Computed values

formula, case, theory, remark, quadrupole coupling C_Q of ¹⁷O [MHz]
amorphous InGaZnO4 of low density (5.24 g/cm³), "O atom (bonded to 2 In, 1 Ga and 1 Zn at 1.87 to 2.39 Å), defect-free, quenched sample 6", r²SCAN with semicore states, such values missed their lab check; a learned potential made the glass, -3.70